Crystal	Symmetry	Case	Functional	Remark	Result
the reaction (CH3)3CNH2* → CH3C(CH2)(CH3)NH2* + H* on Ru(0001) precovered with 7.9 CO per nm²	-	1.02 nm² cell	harmonic transition-state theory on r²SCAN+rVV10//rev-vdW-DF2	the same calculation in rev-vdW-DF2 missed its lab check on clean surfaces' barriers; may be too fast, as any rise to the separated fragments isn't counted	log10 of the forward rate constant in s⁻¹ (200 °C) 6.6; log10 of the forward rate constant in s⁻¹ (300 °C) 7.7; log10 of the forward rate constant in s⁻¹ (400 °C) 8.4
W-site Ta in amorphous Ni$_{55}$W$_{45}$	-	mean of the per-site values	RPBE on r²SCAN geometries	not checked against measurements; a learned potential made the glass; only 1 site gave a value	substitution energy (against bulk Ta and bulk W) -0.57 eV
TiB$_2$(0001)/w-Zn$_{0.67}$Mg$_{0.33}$O(0001)/TiB$_2$(0001) junction in short circuit with B termination of both electrodes	-	8 cation layers thick, ordered alloy with zigzag minority-cation chains, AlB$_2$-type TiB$_2$ strained to match the film, abrupt interfaces, single domain	RPBE on r²SCAN+rVV10 geometries	not checked against measurements; the electrode is strained by up to 7.3%; an electrode reconstructed; carriers spilled into the film in r2SCAN+rVV10, so barriers and fields reflect a pinned band edge, not the interface	out-of-plane electric field in the film (negative if it opposes the polarization) 12.2 MV/cm
B substituting for Ge near the interface between GeO$_2$ and Ge(001)	-	3.6 Å from interface 1 on the Ge side	r2SCAN meta-GGA	one site in one model; shallow levels aren't counted	stable charge across the gap of Ge -1 e
rhombohedral ZnInGaO$_4$ (IGZO)	R3m	As atom occupying an In lattice site, modeled as ordered, uncharged defects at 1E20/cm³	r²SCAN + T-matrix and Boltzmann transport	this method missed its lab check; the real, disordered material conducts heat much less well	lattice thermal conductivity at 300 K (along c) 15.4 W/(m K)
wurtzite-type AlN with boron substituted on 4.17% and yttrium on 4.17% of the cation sites	-	0 GPa, Al$_{44}$B$_2$Y$_2$N$_{48}$ quasirandom supercell, single configuration	HSE06 on r²SCAN+rVV10 geometries	this method missed its lab check	calculated band gap (counting any defect levels) 5.4 eV
dissociation of adsorbed CH$_3$CH$_2$I into adsorbed CH$_3$CHI and H on PF$_3$-precovered Ir(111) (2.9 PF$_3$ per nm²)	-	1.03 nm² surface supercell	optB88-vdW//rev-vdW-DF2	the same calculation in rev-vdW-DF2 missed its lab check on clean surfaces' barriers; further bonds break past the saddle	activation barrier from the adsorbed reactant 1.10 eV; energy of the transition state less that on the clean surface, both relative to the gas 0.06 eV
amorphous In-Zn oxide (In:Zn = 1:3)	-	Zn atom (bonded to 4 O; 2.88 Å from the defect) at interstitial H (charge -1; as a hydroxyl; nearest metals Zn at 2.4 Å, Zn at 2.4 Å, Zn at 2.7 Å, Zn at 2.8 Å and Zn at 2.9 Å)	HSE06 on r²SCAN geometries	such values missed their lab check; a learned potential made the glass; it may ionize in a larger cell; metals trap two of the electrons, and in HSE06 such forms are almost never as stable as charge +1; includes a lasting rearrangement of the glass; the sign means little, as η is near 1	quadrupole coupling C_Q of ⁶⁷Zn -16.1 MHz
cleavage of the Si–N bond by aqueous H$_2$F$_3$⁻ in the Si(CH$_3$)(OH)$_2$-NHSiH$_3$ cluster model of SiCN	-	microsolvated by 3 extra waters, 1 mol/L etchant, associative route, not the most favorable path found	r²SCAN-D4/SMD//B3LYP-D4	this method missed its lab check; ωB97M-V's Si-N barriers are far below those from measured etch rates	Gibbs energy barrier at 25 °C (largest rise from the reactants or any minimum reached first) 51.7 kJ/mol
freestanding (101)-oriented tetragonal ZrO$_2$ (P42/nmc) thin film with a thickness of 6 cation layers	-	1 aluminum in place of zirconium with 1 fluorine in place of oxygen per 45 Å² cell, second cation layer, clean, Miller indices from a 3.6×3.6×5.2 Å cell	r²SCAN+rVV10	not checked against measurements	mean effective coordination number of Al 4.1; mean bond length of Al 1.815 Å; mean Bader charge of Al 2.51 e; mean number of cations bound to F 3; mean bond length of F 2.250 Å; mean Bader charge of F -0.87 e
the aqueous oxidation of the Si-H bond of Si-H on the dimer of a nine-atom cage cut from Si(100) and capped with H (a cluster model of silicon) by H2SO5	-	3 further explicit waters, etchant at 1 mol/L, its parts already together, one-step oxidation	ωB97M-V/C-PCM//B3LYP-D4	this method missed its lab check; B3LYP-D4 and ωB97M-V disagree, so the saddle may be misplaced; probably too high, as this functional overestimates saddles with a long O-O bond	Gibbs energy barrier at 25 °C (largest rise from the reactants or any minimum reached first) 146.1 kJ/mol; log10 of the Eyring rate per bond in s⁻¹ (25 °C, 1 mol/L of preassociated etchant) -12.8
gaseous WOBr4	-	name: tetrabromooxotungsten	binary-encounter-Bethe (BEB) theory on G0W0 levels//ωB97X-D3(BJ)	not checked against measurements	electron-impact ionization rate coefficient (Maxwellian electrons, kT = 2 eV) 6.8e-16 m³/s; electron-impact ionization rate coefficient (Maxwellian electrons, kT = 3 eV) 5.7e-15 m³/s; electron-impact ionization rate coefficient (Maxwellian electrons, kT = 5 eV) 3.7e-14 m³/s; electron-impact ionization rate coefficient (Maxwellian electrons, kT = 10 eV) 1.8e-13 m³/s
hexagonal boron nitride	-	C atom occupying a N lattice site paired with an O atom occupying a N lattice site, at the measured lattice, charge +1, spin 1/2, about Cs symmetry, nucleus: N with 3 B at 1.42 to 1.46 Å, 2.52 Å from the atom with the most spin	r²SCAN on HSE06 geometries	-	quadrupole coupling eQVzz/h of ¹⁴N -0.62 MHz; net spin on the atom (in its Voronoi cell) 0.031 electrons
hydroxylated (010) face of beta-Ga$_2$O$_3$ bearing 5.8 terminal and 5.8 bridging OH groups per square nanometer	-	surface Ga atom (bonded to 4 O, and to N of the adsorbate; 1.9 Å below the adsorbate-free surface's top heavy atom) beside the adsorbed product of the step OH* + NH3 → NH2* + H2O, 0.73 nm⁻² coverage	r²SCAN on r²SCAN+rVV10 geometries	the product may have lower forms	Bader charge of Ga (ground state) 1.89 e; Bader charge of Ga (with the core hole, counting its charge) 2.27 e
NbN(100), starting from the clean surface, with 7.7 N per nm² each exchanged for 3 F	-	reaction N(surface) + 3 HF(g) → 3 F(surface) + NH3(g), surface unit cell of 0.78 nm²	r²SCAN+rVV10	not checked against measurements; a rebuilt layer, which a real surface needn't reach; r2SCAN+rVV10's magnetism here may be an artefact; the slab may be too thin	mean reaction energy (from zero up to this coverage) -3.27 eV; mean reaction energy (from 5.2 per nm² up to this coverage) -3.33 eV
hydroxylated α-Al$_2$O$_3$(0001) termination with 15.3 μ-OH/nm²	-	O atom (in C4FeO4; bonded to C; 3.8 Å above the adsorbate-free surface's top heavy atom; one of 2 alike) of the adsorbed product of the step Fe(CO)5 → Fe(CO)4* + CO, 0.73 nm⁻² coverage	r²SCAN ΔSCF on r²SCAN+rVV10 geometries	not checked against measurements; the product may have lower forms; less sure, as electrons probably drifted into a level that the hole pulls down	core-level O 1s binding-energy shift (relative to O bonded to C in gaseous Fe(CO)5, a mean over 5 such atoms) -2.65 eV; final-state (screening) part of the O 1s shift (relative to O bonded to C in gaseous Fe(CO)5, a mean over 5 such atoms) -0.90 eV